a single Hf adatom on Ir(111) / transition-state theory on RPBE with r2SCAN+rVV10's prefactor (remark: the same calculation in r2SCAN+rVV10 missed its lab check on barriers) / jump rate per path along the easiest diffusion direction at 25 °C 120000 s⁻¹ / jump rate per path along the easiest diffusion direction at 100 °C 3.3e+06 s⁻¹ / jump rate per path along the easiest diffusion direction at 250 °C 1.5e+08 s⁻¹ / jump rate per path along the easiest diffusion direction at 400 °C 1.3e+09 s⁻¹
isolated Pt_ad on Mo(110) (biaxial tension, ε = 3%) / transition-state theory on PBEsol with r2SCAN+rVV10's prefactor (remark: not checked against measurements) / jump rate per path along the easiest diffusion direction at 25 °C 230 s⁻¹ / jump rate per path along the easiest diffusion direction at 100 °C 19000 s⁻¹ / jump rate per path along the easiest diffusion direction at 250 °C 3.1e+06 s⁻¹ / jump rate per path along the easiest diffusion direction at 400 °C 5.1e+07 s⁻¹
single adatom of Co on Cu(100) with one quarter of its top-layer sites taken by W / transition-state theory on r2SCAN+rVV10 with PBEsol's prefactor (remark: not checked against measurements; the adatom is metastable, as it's lower once it enters or rearranges the surface; the adatom is partly embedded, or the surface buckles under it; the added element's arrangement is assumed) / jump rate per path along the easiest diffusion direction at 25 °C 5600 s⁻¹ / jump rate per path along the easiest diffusion direction at 100 °C 340000 s⁻¹ / jump rate per path along the easiest diffusion direction at 250 °C 3.6e+07 s⁻¹ / jump rate per path along the easiest diffusion direction at 400 °C 4.8e+08 s⁻¹
Bi adatom on Ru(0001) / transition-state theory on PBEsol with r2SCAN+rVV10's prefactor (remark: the same calculation in r2SCAN+rVV10 missed its lab check on barriers; only a scale, as the barrier is under 3 kT) / jump rate per path along the easiest diffusion direction at 250 °C 1e+11 s⁻¹ / jump rate per path along the easiest diffusion direction at 400 °C 1.7e+11 s⁻¹
atomic Rh on a single SnS2 sheet (1T polytype, isolated adatom) / transition-state theory on r2SCAN+rVV10 (remark: this method missed its lab check on barriers) / jump rate per path along the easiest diffusion direction at 25 °C 1.7e-16 s⁻¹ / jump rate per path along the easiest diffusion direction at 100 °C 9.9e-11 s⁻¹ / jump rate per path along the easiest diffusion direction at 250 °C 0.00036 s⁻¹ / jump rate per path along the easiest diffusion direction at 400 °C 1.6 s⁻¹
a single W adatom on monolayer WS2 under 1.5% of biaxial tension / transition-state theory on rev-vdW-DF2 with r2SCAN+rVV10's prefactor (remark: the same calculation in r2SCAN+rVV10 missed its lab check on barriers; a closer site of lower spin may have been missed; the adatom is metastable, as it's lower once it enters or rearranges the surface) / jump rate per path along the easiest diffusion direction at 25 °C 30000 s⁻¹ / jump rate per path along the easiest diffusion direction at 100 °C 1.4e+06 s⁻¹ / jump rate per path along the easiest diffusion direction at 250 °C 1.1e+08 s⁻¹ / jump rate per path along the easiest diffusion direction at 400 °C 1.2e+09 s⁻¹
a single Cu adatom on Pt(111) with a quarter monolayer of N / transition-state theory on r2SCAN+rVV10 (remark: not checked against measurements; the program warned about an electronic state; the added element's arrangement is assumed) / jump rate per path along the easiest diffusion direction at 25 °C 1e+07 s⁻¹ / jump rate per path along the easiest diffusion direction at 100 °C 1.3e+08 s⁻¹ / jump rate per path along the easiest diffusion direction at 250 °C 2.2e+09 s⁻¹ / jump rate per path along the easiest diffusion direction at 400 °C 1.1e+10 s⁻¹
lone Pt adatom on 1.5% biaxially compressed Rh(111) / transition-state theory on RPBE with PBEsol's prefactor (remark: not checked against measurements) / jump rate per path along the easiest diffusion direction at 25 °C 1.7e+09 s⁻¹ / jump rate per path along the easiest diffusion direction at 100 °C 6.5e+09 s⁻¹ / jump rate per path along the easiest diffusion direction at 250 °C 3.1e+10 s⁻¹ / jump rate per path along the easiest diffusion direction at 400 °C 7.4e+10 s⁻¹